* Mg2(BO3)F in Pnma: r2SCAN + spin-orbit coupling valence-band spin splitting 0.00 meV, coefficient α of the SOC-induced valence-band spin splitting 0.00 eV Å, energy separation of the spin-split conduction bands 0.00 meV, coefficient α of the linear-in-k spin splitting in the conduction band 0.00 eV Å
* CsRbK2V2O7 in C2/m: r2SCAN + spin-orbit coupling valence-band spin splitting 0.00 meV, coefficient α of the SOC-induced valence-band spin splitting 0.00 eV Å, energy separation of the spin-split conduction bands 0.00 meV, coefficient α of the linear-in-k spin splitting in the conduction band 0.00 eV Å
* Cs3RhCl6 in C2/m: r2SCAN + spin-orbit coupling valence-band spin splitting 0.00 meV, coefficient α of the SOC-induced valence-band spin splitting 0.00 eV Å, energy separation of the spin-split conduction bands 0.00 meV, coefficient α of the linear-in-k spin splitting in the conduction band 0.00 eV Å
* C16H11NOS in Cc: r2SCAN + spin-orbit coupling valence-band spin splitting 0.00 meV, energy separation of the spin-split conduction bands 0.00 meV
* BaPbP2O7 in Pnma: r2SCAN + spin-orbit coupling valence-band spin splitting 0.00 meV, coefficient α of the SOC-induced valence-band spin splitting 0.00 eV Å, energy separation of the spin-split conduction bands 0.00 meV, coefficient α of the linear-in-k spin splitting in the conduction band 0.00 eV Å
* Na2Ag2HfSe4 in C2/m: r2SCAN + spin-orbit coupling valence-band spin splitting 0.00 meV, coefficient α of the SOC-induced valence-band spin splitting 0.00 eV Å, energy separation of the spin-split conduction bands 0.00 meV, coefficient α of the linear-in-k spin splitting in the conduction band 0.00 eV Å
* C13H16F3NO in P-1: r2SCAN + spin-orbit coupling valence-band spin splitting 0.00 meV, coefficient α of the SOC-induced valence-band spin splitting 0.00 eV Å, energy separation of the spin-split conduction bands 0.00 meV, coefficient α of the linear-in-k spin splitting in the conduction band 0.00 eV Å
* C28H36S2 in P-1: r2SCAN + spin-orbit coupling valence-band spin splitting 0.00 meV, coefficient α of the SOC-induced valence-band spin splitting 0.00 eV Å, energy separation of the spin-split conduction bands 0.00 meV, coefficient α of the linear-in-k spin splitting in the conduction band 0.00 eV Å
* C5H8N2O4S in P21/c: r2SCAN + spin-orbit coupling valence-band spin splitting 0.00 meV, coefficient α of the SOC-induced valence-band spin splitting 0.00 eV Å, energy separation of the spin-split conduction bands 0.00 meV, coefficient α of the linear-in-k spin splitting in the conduction band 0.00 eV Å
* Pb5S2Br6 in C2/m: r2SCAN + spin-orbit coupling valence-band spin splitting 0.00 meV, coefficient α of the SOC-induced valence-band spin splitting 0.00 eV Å, energy separation of the spin-split conduction bands 0.00 meV, coefficient α of the linear-in-k spin splitting in the conduction band 0.00 eV Å
* Na2SrCeS4 in P2/m: r2SCAN + spin-orbit coupling valence-band spin splitting 0.00 meV, coefficient α of the SOC-induced valence-band spin splitting 0.00 eV Å, energy separation of the spin-split conduction bands 0.00 meV, coefficient α of the linear-in-k spin splitting in the conduction band 0.00 eV Å
* ScNbO4 in Cmmm: r2SCAN + spin-orbit coupling valence-band spin splitting 0.00 meV, coefficient α of the SOC-induced valence-band spin splitting 0.00 eV Å, energy separation of the spin-split conduction bands 0.00 meV, coefficient α of the linear-in-k spin splitting in the conduction band 0.00 eV Å
* C19H15FO2 in P-1: r2SCAN + spin-orbit coupling valence-band spin splitting 0.00 meV, coefficient α of the SOC-induced valence-band spin splitting 0.00 eV Å, energy separation of the spin-split conduction bands 0.00 meV, coefficient α of the linear-in-k spin splitting in the conduction band 0.00 eV Å
* Rb2IF5 in P-1: r2SCAN + spin-orbit coupling valence-band spin splitting 0.00 meV, coefficient α of the SOC-induced valence-band spin splitting 0.00 eV Å, energy separation of the spin-split conduction bands 0.00 meV, coefficient α of the linear-in-k spin splitting in the conduction band 0.00 eV Å
* K3B3O4(OH)4·2H2O in Cmc21: r2SCAN + spin-orbit coupling valence-band spin splitting 1 meV, energy separation of the spin-split conduction bands 0.00 meV
* Rb4MgF6 in R-3c: r2SCAN + spin-orbit coupling valence-band spin splitting 0.00 meV, coefficient α of the SOC-induced valence-band spin splitting 0.00 eV Å, energy separation of the spin-split conduction bands 0.00 meV, coefficient α of the linear-in-k spin splitting in the conduction band 0.00 eV Å
* K4RaU3O12 in R-3m: r2SCAN + spin-orbit coupling valence-band spin splitting 0.00 meV, coefficient α of the SOC-induced valence-band spin splitting 0.00 eV Å, energy separation of the spin-split conduction bands 0.00 meV, coefficient α of the linear-in-k spin splitting in the conduction band 0.00 eV Å
* Rb2KAs2Cl9 in P321: r2SCAN + spin-orbit coupling valence-band spin splitting 0.00 meV, energy separation of the spin-split conduction bands 0.00 meV
* RbYP4O12 in P21/c: r2SCAN + spin-orbit coupling valence-band spin splitting 0.00 meV, coefficient α of the SOC-induced valence-band spin splitting 0.00 eV Å, energy separation of the spin-split conduction bands 0.00 meV, coefficient α of the linear-in-k spin splitting in the conduction band 0.00 eV Å
* fluorite-type RaF2: r2SCAN + spin-orbit coupling valence-band spin splitting 0.00 meV, coefficient α of the SOC-induced valence-band spin splitting 0.00 eV Å, energy separation of the spin-split conduction bands 0.00 meV, coefficient α of the linear-in-k spin splitting in the conduction band 0.00 eV Å
* n = 2 Ruddlesden–Popper Ba3Hf2S7: r2SCAN + spin-orbit coupling valence-band spin splitting 0.00 meV, coefficient α of the SOC-induced valence-band spin splitting 0.00 eV Å, energy separation of the spin-split conduction bands 0.00 meV, coefficient α of the linear-in-k spin splitting in the conduction band 0.00 eV Å
* C10H12N6O4S2 in P-1: r2SCAN + spin-orbit coupling valence-band spin splitting 0.00 meV, coefficient α of the SOC-induced valence-band spin splitting 0.00 eV Å, energy separation of the spin-split conduction bands 0.00 meV, coefficient α of the linear-in-k spin splitting in the conduction band 0.00 eV Å
* Ta2O5 in Pmmn: r2SCAN + spin-orbit coupling valence-band spin splitting 0.00 meV, coefficient α of the SOC-induced valence-band spin splitting 0.00 eV Å, energy separation of the spin-split conduction bands 0.00 meV, coefficient α of the linear-in-k spin splitting in the conduction band 0.00 eV Å
* IrIn2Ga in I41/amd: r2SCAN + spin-orbit coupling valence-band spin splitting 0.00 meV, coefficient α of the SOC-induced valence-band spin splitting 0.00 eV Å, energy separation of the spin-split conduction bands 0.00 meV, coefficient α of the linear-in-k spin splitting in the conduction band 0.00 eV Å
* CsSb(PO4)2 in P-3: r2SCAN + spin-orbit coupling valence-band spin splitting 0.00 meV, coefficient α of the SOC-induced valence-band spin splitting 0.00 eV Å, energy separation of the spin-split conduction bands 0.00 meV, coefficient α of the linear-in-k spin splitting in the conduction band 0.00 eV Å
* Fr3RbSe2 in P-4m2: r2SCAN + spin-orbit coupling valence-band spin splitting 2 meV, coefficient α of the SOC-induced valence-band spin splitting 0.06 eV Å, energy separation of the spin-split conduction bands 0.00 meV
* RaYAgS3 in C2/m: r2SCAN + spin-orbit coupling valence-band spin splitting 0.00 meV, coefficient α of the SOC-induced valence-band spin splitting 0.00 eV Å, energy separation of the spin-split conduction bands 0.00 meV, coefficient α of the linear-in-k spin splitting in the conduction band 0.00 eV Å
* Na2MoF8 in P1: r2SCAN + spin-orbit coupling valence-band spin splitting 0.00 meV, energy separation of the spin-split conduction bands 0.00 meV
* Sr2HfS4 in P21/m: r2SCAN + spin-orbit coupling valence-band spin splitting 0.00 meV, coefficient α of the SOC-induced valence-band spin splitting 0.00 eV Å, energy separation of the spin-split conduction bands 0.00 meV, coefficient α of the linear-in-k spin splitting in the conduction band 0.00 eV Å
* FrRb2Ga9 in I-4m2: r2SCAN + spin-orbit coupling valence-band spin splitting 24 meV, energy separation of the spin-split conduction bands 1 meV, coefficient α of the linear-in-k spin splitting in the conduction band 0.09 eV Å
* BiSc3(BO3)4 in R32: r2SCAN + spin-orbit coupling valence-band spin splitting 0.00 meV, energy separation of the spin-split conduction bands 150 meV
* CsScP2Se4S3 in C2: r2SCAN + spin-orbit coupling valence-band spin splitting 62 meV, energy separation of the spin-split conduction bands 3 meV